Computed values

| Compound | Space group | Method | Theoretical band gap E<sub>g</sub> [eV] |
|---|---|---|---|
| AgCsMgTe<sub>2</sub> | Cmme, No. 67 | HSE | 3.05 |